Computed values

## polar orthorhombic (Pca21) ZrO2 with N on 3.12% of the anion sites and compensating vacancies on 1.56% of the O sites, stress-free, Zr32O61N2 cell, lowest unconstrained path found for polarization reversal in 32 formula units
r²SCAN+rVV10 results
remark: not checked against measurements; its saddle is one of uniform reversal
ΔE_sw (switching barrier): 29.8 meV per formula unit

## NiP3 (Im-3)
optB88-vdW//rev-vdW-DF2 results
remark: not checked against measurements
ΔG_f(200 °C) in the harmonic approximation, relative to solid Ni and black P: -0.276 eV atom⁻¹
ΔG_f(300 °C) in the harmonic approximation, relative to solid Ni and black P: -0.273 eV atom⁻¹
ΔG_f(400 °C) in the harmonic approximation, relative to solid Ni and black P: -0.269 eV atom⁻¹

## a-SiO2 with a surface OH coverage of 4.1 per nm², reaction O-H* + MoO2Cl2 → O-MoO2Cl* + HCl at a full inhibitor layer of trimethoxy(propyl)silane (bound by Si(nPr)(OMe)3 + H* → SiC5H13O2* + CH4O; 2.8 per nm²), less one molecule per cell,, 1.45 nm² cell
HSE06-D3(BJ)//r²SCAN+rVV10 results
remark: not checked against measurements; one patch of a glass that a learned potential made; the slab has a lower form
transition-state energy relative to the separated reactants: 0.01 eV
transition-state energy relative to the adsorbed state: 0.90 eV
reaction energy to the adsorbed products, relative to the separated reactants: -0.72 eV
energy of the separated products relative to the separated reactants: -0.33 eV

## N on O's site in amorphous In-Ga-Zn oxide (In:Ga:Zn = 4:1:1), charge -1, as a nitride ion, with N bonded to Ga at 2.03 Å, Zn at 2.22 Å, In at 2.34 Å, In at 2.39 Å, In at 2.40 Å, In at 2.58 Å
r2SCAN results
remark: a learned potential made the glass
highest harmonic LVM wavenumber of the defect in a rigid host: 521 1/cm
Bader charge q_Bader of that N: -1.63 e

## electron-attachment-induced fragmentation of vapor-phase AlFCl into AlCl⁻ and neutral F
ωB97M-V//ωB97X-D3(BJ) results
remark: not checked against measurements
E_th (thermochemical, 0 K): 4.42 eV

## the gas-phase dissociation Rh(NH2)(chd)⁻ → Rh(chd)⁻ + NH2, chd: 1,3-cyclohexadiene
ωB97M-V//ωB97X-D3(BJ) results
remark: not checked against measurements
dissociation energy at 0 K: 3.48 eV

## O(2×2)/Ru(0001) surface with hcp-site O at 1/4 ML coverage, Cl atom (in Cl2Si; bonded to Si) of reacted SiHCl3 (split into Cl2Si (on O and Ru), H (on Ru) and Cl (on Ru)), coverage 0.99 per nm²
r²SCAN on r²SCAN+rVV10 geometries results
remark: other products may be lower
initial-state Bader charge of Cl (no core hole): -0.73 e
Q_Bader of Cl (final state, incl. core-hole charge): -0.04 e
Bader electron gain ΔN of the adsorbate in response to core ionization (overestimates the transferred charge): 0.71

## amorphous Ga-Zn oxide (Ga:Zn = 1:2), Ga atom (bonded to 4 O; 3.08 Å from the defect) at interstitial H (charge -1; as H on metal; nearest metals Zn at 1.6 Å, Zn at 1.8 Å, Ga at 2.8 Å, Ga at 2.9 Å and Ga at 3.1 Å)
LAK on r²SCAN geometries results
remark: such values missed their lab check; a learned potential made the glass; usually not the lowest form at this charge
⁷¹Ga quadrupolar coupling constant C_Q: -13.8 MHz

## InGaZnO4 (P2/m), S on the O site (S_{O}), with its cations ordered, on the O site with 1 Ga + 3 In neighbours at a mean 2.15 Å, net spin 1 μB at charge +5 and 0 μB at charge +4, in a metastable form at charge +4
HSE06 + one-dimensional multiphonon theory results
remark: it has rearranged away from the named sites; one charge is never the lowest (negative U); an unsure charge correction; from an extrapolated curve; other routes probably dominate; such values missed their lab check badly, and real capture can be far faster
direct multiphonon electron capture cross-section at 300 K, charge state +5: 8e-16 cm²
direct multiphonon electron capture cross-section at 150 K, charge state +5: 3.2e-16 cm²
direct multiphonon electron capture cross-section at 450 K, charge state +5: 1.6e-15 cm²
electron capture coefficient C_n at 300 K by direct multiphonon capture, initial charge state +5: 1.9e-08 cm³/s
E_a of the electron capture cross section around 300 K, defect initially in charge state +5: 0.05 eV

## dissociation of adsorbed HCl into adsorbed Cl and H on Mo(110) with 5.3 preadsorbed C atoms per nm², 1.12 nm² cell
r²SCAN+rVV10//rev-vdW-DF2 results
remark: the same calculation in rev-vdW-DF2 missed its lab check on clean surfaces' barriers; an adsorbed state may be short-lived; the layer has a lower arrangement that the search missed; the saddle is mainly another motion than the bond's breaking
energy barrier for the surface reaction from the adsorbed initial state: 0.05 eV

## ZnO, interstitial In atom (In_{i}), in the lowest form on its migration path
PBEsol results
remark: depends on the cell's size; not checked against measurements
relaxation volume ΔV_rel of the +3 charge state, Fermi energy at the valence band edge: 26.8 Å^3
trace of the relaxation volume tensor for q = +3, E_F at the CBM: 31.6 Å^3

## gas-phase reaction ScEt3 → ScHEt2 + C2H4
transition-state theory on ωB97M(2)//PBE0-D3(BJ) results
remark: not checked against measurements; the saddle lies below the separated products
log10 k∞ (s⁻¹) at 200 °C: 3.3
log10 k∞ (s⁻¹) at 300 °C: 4.9
log10 k∞ (s⁻¹) at 400 °C: 6.1

## a-Al2O3 with a surface OH coverage of 7.2 per nm², tetrakis(dimethylamido)molybdenum adsorbed on a full inhibitor layer of (dimethylamino)trimethylsilane (bound by SiMe3(NMe2) + H* → SiC3H9* + C2H7N; 2.7 per nm²), 1.11 nm² cell
rev-vdW-DF2//r²SCAN+rVV10 results
remark: not checked against measurements; one patch of a glass that a learned potential made; the slab has a lower form
non-dissociative adsorption energy (negative if bound): -0.60 eV

## aqueous cleavage of the Ti-N bond of Ti(OH)3-NHTi(OH)3 (a cluster model of the oxidised surface of a nitride of Ti) by acetic acid, 3 further explicit waters, etchant at 1 mol/L, a path on which the metal first binds the new group
PBE0-D3(BJ)/SMD//B3LYP-D4 results
remark: this method missed its lab check; includes the metal's uptake of water; the metal may hold too few waters; forms with a further bridge, which can be much lower, were left out
relative Gibbs energy of the pre-reactive complex (25 °C, separated reactants as zero): -18.2 kJ mol⁻¹
relative Gibbs energy of TS1 (Ti-O formation, 25 °C, separated reactants taken as zero): -5.4 kJ mol⁻¹
G(intermediate) − G(separated reactants) at 25 °C (bond intact, new non-aqua ligand on the metal): -22.7 kJ mol⁻¹
Gibbs free energy change ΔG on going from the separated reactants to the second TS (Ti–N scission) at 25 °C: -2.5 kJ mol⁻¹
free energy of the product complex with respect to the isolated reactants at 25 °C: -72.5 kJ mol⁻¹

## a regular In-O bond near the interface of amorphous Al2O3 on bixbyite In2O3(001), 0.3 Å into the amorphous Al2O3 from interface 1, total charge 0, reaction: In-O + H2 → In-H + H-O
HISS results
remark: one path at one site in one model; the bonds that change differ from those named; the products have a lower arrangement; not checked against measurements
reverse reaction barrier: 0.78 eV
energy difference between final and initial states, E_f − E_i: -0.47 eV

## a free-standing (111) film of 5 cation layers cut from polar orthorhombic (Pca21) Hf0.5Zr0.5O2, polar axis c, Hf and Zr in alternate planes, with 4 H2O taken up on each face per 45 Å² cell
PBEsol on r²SCAN+rVV10 geometries results
remark: the same calculation in r2SCAN+rVV10 missed its lab check; includes the effect of the field from its faces' net charge
adsorption energy per H2O relative to the bare film (negative if favorable): -1.154 eV

## Ge (Fd-3m), in shear on (001) along [100], other stresses relaxed
r2SCAN results
minimum eigenvalue of the acoustic tensor at 21% shear strain: 17.4 GPa

## the aqueous cleavage of the Sn-N bond of Sn(OH)3-NHSn(OH)3 (a cluster model of the oxidised surface of a nitride of Sn) by HF with H3O⁺, 3 further explicit waters, etchant at 1 mol/L, its parts already together, a path on which the metal first binds the new group
ωB97M-V/SMD//B3LYP-D4 results
remark: this method missed its lab check; the metal has fewer neighbors than in many solids, so may react far more easily than its film; the metal may hold too few waters; ωB97M-V's barriers on metals are below measured ones; forms with a further bridge, which can be much lower, were left out
maximum Gibbs energy rise from the reactants or any minimum to a later transition state at 25 °C: 81.4 kJ mol⁻¹
log10(k_Eyring/s⁻¹) per bond at 25 °C with 1 mol/L pre-associated etchant: -1.5

## Mo(CO)3* on Si-terminated Mo5Si3(110)
rev-vdW-DF2 results
nearest-neighbour Mo_ads–Si_surf distance: 2.50 Å
nearest-neighbour distance from adsorbate Mo to surface Mo: 3.03 Å
nearest-neighbour C_ads–Mo_surf distance: 2.08 Å
largest Mo-C bond length inside the adsorbate: 2.43 Å
largest C-O bond length inside the adsorbate: 1.24 Å
adsorbate Mo–O bond length: 2.28 Å

## gas-phase dissociative electron attachment e⁻ + CuH(dmap) → CuH⁻ + dmap, dmap: 1-dimethylamino-2-propoxo
B2GP-PLYP-D3(BJ)//ωB97X-D3(BJ) results
remark: not checked against measurements
E_th (thermochemical, 0 K): 1.96 eV

## the aqueous conversion of [Cd(C2H3O2)(H2O)6]⁺ (pentagonal bipyramidal, singlet, ligand bound by 1 carboxyl O) to [Cd(C2H3O2)(H2O)4]⁺ (octahedral, singlet, ligand bound by 2 carboxyl O), balanced by liquid water; ligand, in any protonation state: acetate
PBE0-D3(BJ)/SMD//B3LYP-D4 with no outer waters results
remark: not checked against measurements
standard Gibbs energy change at 25 °C: -20.7 kJ mol⁻¹

## Ta(HBr)NBr3* decomposition to TaNBr3* and HBr* over the N-terminated (10-11) facet of epsilon-TaN
rev-vdW-DF2 results
remark: the saddle has no imaginary mode on a rigid slab
Ta-Br bond length in the transition state (breaking bond): 3.32 Å
net adsorbate charge at the transition state from Bader analysis: -1.10 e
ZPE correction to E_a,fwd: -0.01 eV

## gas-phase dissociative electron attachment e⁻ + SiMe2(iBu) → SiMe2⁻ + iBu
B2GP-PLYP-D3(BJ)//ωB97X-D3(BJ) results
remark: not checked against measurements
E_th (thermochemical, 0 K): 2.18 eV

## surface-bound HCl on aluminum-terminated θ-CuAl2(001)
RPBE//rev-vdW-DF2 results
remark: the same calculation in rev-vdW-DF2 missed its lab check; some starts fell apart, so it may be short-lived
surface binding energy of the adsorbate, E_b (negative if bound): -0.06 eV

## the aqueous equilibrium [Zr(OH)2(H2O)6]²⁺ + Cl⁻ + H⁺ ⇌ [ZrCl(OH)(H2O)6]²⁺ + H2O
ωB97M-V/SMD//B3LYP-D4 with no outer waters and a literature proton hydration energy results
remark: not checked against measurements, and ωB97M-V/SMD's mean absolute error on binding constants is 8.1 log units
base-10 logarithm of the equilibrium constant at 25 °C: 4.4
standard molar Gibbs energy of reaction at 25 °C: -25.2 kJ mol⁻¹

## gas-phase reaction AsH2(hmds) → AsH2 + hmds, hmds: bis(trimethylsilyl)amido
ωB97M(2)//PBE0-D3(BJ) results
remark: not checked against measurements
bond dissociation enthalpy (BDE) at 298 K: 296.3 kJ mol⁻¹

## 5-layer stack of BN in Ab Bc Ab Ca Ab stacking, sites lettered from the bottom, anions in capitals
HSE06 on r²SCAN+rVV10 geometries results
remark: not checked against measurements
CB edge position (M point) vs. top vacuum level: -0.999 eV
CBM weight on layer 1 from the bottom: 8 %
CBM weight on layer 2 from the bottom: 46 %
CBM weight on layer 3 from the bottom: 28 %
CBM weight on layer 4 from the bottom: 14 %
CBM weight on layer 5 from the bottom: 3 %

## gaseous Si(O)H2, name: dihydridooxosilicon
ωB97M-V without VV10//ωB97X-D3(BJ) results
μ_tot: 3.84 D

## bare Co(0001) surface, reaction [C5H7O2]* + HfCl4 → Cl* + [C5H7O2]HfCl3* at a full inhibitor layer of acetylacetone (enol) (bound by Hacac → C5H7O2* + ½ H2; 2.7 per nm²), 1.47 nm² cell, gas at 10 Pa
transition-state theory on optB88-vdW//r²SCAN+rVV10 results
remark: not checked against measurements; from a constrained structure, not a true saddle; the product can fall back, so it assumes a further step that takes 1 s; with estimated vibrations
log10(r_net / s⁻¹) per site at 150 °C, competing reactions neglected: -0.9
log10(r_net / s⁻¹) per site at 250 °C, competing reactions neglected: -3.1
log10(r_net / s⁻¹) per site at 350 °C, competing reactions neglected: -4.6

## gas-phase dissociative ionization e⁻ + AlCl2(NMe2) → AlCl(NMe2)⁺ + Cl + 2 e⁻
CCSD(T)//ωB97X-D3(BJ) results
remark: not checked against measurements
E_th (thermochemical, 0 K): 12.21 eV

## gas-phase dissociative ionization e⁻ + Hf(NMe2)3(OiPr) → Hf(NMe2)3 + OiPr⁺ (rearranged) + 2 e⁻
B2GP-PLYP-D3(BJ)//ωB97X-D3(BJ) results
remark: not checked against measurements
E_th (thermochemical, 0 K): 11.08 eV

## gas-phase reaction Co(allyl)(CO)3 → Co(CO)3 + allyl
PBE0-D3(BJ) results
remark: not checked against measurements
bond dissociation enthalpy (BDE) at 298 K: 205.0 kJ mol⁻¹
entropy of reaction, ΔS_rxn (T = 298 K, P = 1 bar): 193 J/(mol K)